{"formula": "rhombohedral SiC₃(112̄0) slab", "sg": "R3m", "case": "8.5 Å thin film", "xc": "PBEsol", "surface energy per unit area [J/m^2]": 2.2}